DFT results

## gas-phase adduct of W(OH)2Cl3 with H2O preceding protonolysis to W(OH)3Cl2 and HCl, in the doublet electronic state
ωB97X-D3(BJ) results
entropy relative to the separated reactants at 298 K and 1 bar: -141.6 J/(mol K)
net Hirshfeld charge on the first reactant moiety: -0.23 e
N_α − N_β on the first reactant fragment: 0.99

## an intermediate of the gas-phase protolysis TaI5 + HN(CH3)2 → Ta(N(CH3)2)I4 + HI, singlet, whose only reacting bonds are the old H-N and the new Ta-N
ωB97X-D3(BJ) results
entropy relative to the separated reactants at 298 K and 1 bar: -167.6 J/(mol K)
net Hirshfeld charge on the first reactant moiety: -0.14 e

## RhF6···(CH3)3CNH2 reactant complex on the gas-phase protonolysis pathway to Rh((CH3)3CNH)F5 + HF, S = 3/2
ωB97X-D3(BJ) results
entropy relative to the separated reactants at 298 K and 1 bar: -136.0 J/(mol K)
net Hirshfeld charge on the first reactant moiety: -0.66 e
N_α − N_β on the first reactant fragment: 2.02

## the reactant complex of the gas-phase protolysis Pt(CH3O)(MeCp)(CH3)2 + CH3OH → Pt(CH3O)2(MeCp)(CH3) + CH4, singlet
ωB97X-D3(BJ) results
entropy relative to the separated reactants at 298 K and 1 bar: -153.7 J/(mol K)
net Hirshfeld charge on the first reactant moiety: 0.10 e

## intermediate formed when ReF6 undergoes gas-phase ligand exchange with BCl3 to yield ReClF5 and BCl2F, doublet, with both the old and the new bonds
ωB97X-D3(BJ) results
entropy relative to the separated reactants at 298 K and 1 bar: -165.9 J/(mol K)
net Hirshfeld charge on the first reactant moiety: 0.04 e
N_α − N_β on the first reactant fragment: 0.99

## HfCl4···HN(CH3)2 reactant complex on the gas-phase protonolysis pathway to Hf(N(CH3)2)Cl3 + HCl, S = 0
ωB97X-D3(BJ) results
entropy relative to the separated reactants at 298 K and 1 bar: -161.9 J/(mol K)
net Hirshfeld charge on the first reactant moiety: -0.23 e

## reactant complex of the gas-phase oxidative addition TaHCp2 + HF → TaH2Cp2F, on the triplet surface
ωB97X-D3(BJ) results
entropy relative to the separated reactants at 298 K and 1 bar: -116.1 J/(mol K)
net Hirshfeld charge on the first reactant moiety: 0.14 e
N_α − N_β on the first reactant fragment: 1.97

## product complex (PC) for the ligand exchange Mo(CH3)2F4(g) + Al(CH3)3(g) → Mo(CH3)3F3(g) + Al(CH3)2F(g), S = 0
ωB97X-D3(BJ) results
entropy relative to the separated reactants at 298 K and 1 bar: -201.1 J/(mol K)
d(F–Al) of the additional bond between the reactants: 1.80 Å
F-Al MBO (additional reactant–reactant bond): 0.58
net Hirshfeld charge on the first reactant moiety: 0.01 e

## product complex of the gas-phase ligand exchange Hf(N(CH3)2)4 + SiH2I2 → Hf(N(CH3)2)3I + SiH2IN(CH3)2, S = 0
ωB97X-D3(BJ) results
entropy relative to the separated reactants at 298 K and 1 bar: -244.4 J/(mol K)
d(N–Si) of the additional bond between the reactants: 1.98 Å
N-Si MBO (additional reactant–reactant bond): 0.61
net Hirshfeld charge on the first reactant moiety: 0.36 e

## WBr5···SiF2 reactant complex on the gas-phase insertion pathway to W(SiBrF2)Br4, in the doublet electronic state
ωB97X-D3(BJ) results
entropy relative to the separated reactants at 298 K and 1 bar: -168.4 J/(mol K)
d(W–F) of the additional bond between the reactants: 2.22 Å
W-F MBO (additional reactant–reactant bond): 0.28
net Hirshfeld charge on the first reactant moiety: 0.08 e
N_α − N_β on the first reactant fragment: 0.97

## reactant complex (RC) of Sn(N(CH3)2)4 + CH3OH → Sn(N(CH3)2)3(CH3O) + HN(CH3)2, a gas-phase protolysis, S = 0
ωB97X-D3(BJ) results
entropy relative to the separated reactants at 298 K and 1 bar: -135.8 J/(mol K)
net Hirshfeld charge on the first reactant moiety: 0.09 e

## intermediate of the gas-phase oxidative addition Rh(EtCp) + SiH2Cl2 → RhH(SiHCl2)(EtCp), triplet, both the breaking and the forming bonds present
ωB97X-D3(BJ) results
entropy relative to the separated reactants at 298 K and 1 bar: -179.6 J/(mol K)
net Hirshfeld charge on the first reactant moiety: 0.24 e
N_α − N_β on the first reactant fragment: 1.85

## reactant complex of the gas-phase ligand exchange MoO2(acac)2 + SiH2I2 → MoO2(acac)I + SiH2IOC(CH3)(CHC(CH3)(O)), singlet; acac: acetylacetonate
ωB97X-D3(BJ) results
entropy relative to the separated reactants at 298 K and 1 bar: -173.7 J/(mol K)
net Hirshfeld charge on the first reactant moiety: 0.07 e

## intermediate of the gas-phase reaction Ti(N(CH3)2)4 + Si(NH2)4 → Ti(N(CH3)2)3(NH2) + Si(NH2)3(N(CH3)2), singlet, with both the old and the new bonds; second reactant: a molecular model of an amino group; surface modeled: silicon nitride
ωB97X-D3(BJ) results
entropy relative to the separated reactants at 298 K and 1 bar: -241.3 J/(mol K)
d(Ti–N) of the additional bond between the reactants: 2.33 Å
Ti-N MBO (additional reactant–reactant bond): 0.38
net Hirshfeld charge on the first reactant moiety: -0.04 e

## reactant adduct in the vapor-phase ligand-exchange step RhCl(CO)2 + BBr3 → RhBr(CO)2 + BBr2Cl, S = 0
ωB97X-D3(BJ) results
entropy relative to the separated reactants at 298 K and 1 bar: -175.5 J/(mol K)
d(Rh–B) of the additional bond between the reactants: 2.18 Å
Rh-B MBO (additional reactant–reactant bond): 0.67
net Hirshfeld charge on the first reactant moiety: 0.12 e

## gas-phase adduct of Ta(CH3O)2Br3 with CH3OH preceding protonolysis to Ta(CH3O)3Br2 and HBr, S = 0
ωB97X-D3(BJ) results
entropy relative to the separated reactants at 298 K and 1 bar: -155.6 J/(mol K)
net Hirshfeld charge on the first reactant moiety: -0.19 e